Calculated properties

According to HSE06, on the structure from r2SCAN+U, Na2MgMnF6 (P21/c) has an electronic dielectric constant of 1.98.
At the r2SCAN level, calcite LuBO3 shows an electronic dielectric constant of 3.26, a minimum optical phonon frequency at q = 0 of 104 1/cm and a highest phonon frequency at Γ with the non-analytical term correction of 1376 1/cm.
According to r2SCAN, monoclinic MnSiP5 (Cm, monoclinic) has an electronic dielectric constant of 16.46, a min. optical phonon freq. of 231 1/cm, a highest phonon frequency at Γ with the non-analytical term correction of 532 1/cm, a refractive index for light polarised along the slowest principal axis of 4.11 and an average Mn BEC of -7.22 e.
According to HSE06, monoclinic LiLa3Ti2O9 (P21/c, monoclinic) has an electronic dielectric constant of 4.60, a minimum optical phonon frequency at q = 0 of 53 1/cm and a highest phonon frequency at Γ with the non-analytical term correction of 738 1/cm.
At the HSE06, on the structure from r2SCAN+U level, monoclinic BaMnAlF7 (C2/c, monoclinic) shows an electronic dielectric constant of 2.23.
At the PBEsol level, Pb2InPaS6 (P21/c) shows an electronic dielectric constant of 10.39, a minimum optical phonon frequency at q = 0 of 29 1/cm, a highest phonon frequency at Γ with the non-analytical term correction of 363 1/cm, an average In BEC of 4.51 e and a refractive index for light polarised along the slowest principal axis of 3.27.
At the r2SCAN level, tetragonal LaBiV2O8 (I-4, tetragonal) shows an electronic dielectric constant of 5.40, a minimum optical phonon frequency at q = 0 of 24 1/cm, a highest phonon frequency at Γ with the non-analytical term correction of 902 1/cm and a mean polar phonon frequency of 28 1/cm.
According to HSEsol, triclinic Cu2Hg3Ga2S2Cl6 (P-1, triclinic) has an electronic dielectric constant of 3.76, a minimum optical phonon frequency at q = 0 of 18 1/cm and a highest phonon frequency at Γ with the non-analytical term correction of 428 1/cm.
According to r2SCAN, Pa3Rh3Sb4 (I-43d) has an electronic dielectric constant of 30.60, a minimum optical phonon frequency at q = 0 of 71 1/cm and a highest phonon frequency at Γ with the non-analytical term correction of 213 1/cm.
At the r2SCAN level, CaBiSiS4 (P4/nnc) shows an electronic dielectric constant of 5.26, a minimum optical phonon frequency at q = 0 of -14 1/cm, a highest phonon frequency at Γ with the non-analytical term correction of 527 1/cm and a static birefringence Δn(0) of 1.82.
At the PBE0 level, hexagonal Ca2SiO3(CN2) (P-62m, hexagonal) shows an electronic dielectric constant of 2.77, a minimum optical phonon frequency at q = 0 of 101 1/cm and a highest phonon frequency at Γ with the non-analytical term correction of 2236 1/cm.
At the HSE06, on the structure from r2SCAN+U level, triclinic Cu5O2(PO4)2 (P-1, triclinic) shows an electronic dielectric constant of 3.51.